Computed values

| Crystal | Space group | System | Functional | Remark | Equilibrium activation energy Q for diffusion via Ti vacancies in the Ti-rich limit, measured from its lowest-energy site [eV] | Si-rich equilibrium activation enthalpy of diffusion via V_Ti, with its most stable site as the zero of energy [eV] |
|---|---|---|---|---|---|---|
| pentatitanium trisilicide | P63/mcm | solute Ta atoms, Δμi ≤ 0 and vacancy E_f ≥ 0 as the only bounds on the rich limits, no limits from other compounds | r2SCAN | this method missed its lab check | 6.06 | 4.76 |